Calculations on ZnMgCu2Na2Te4 (space group Pm) with r²SCAN yield a formation enthalpy of -0.67 eV per atom.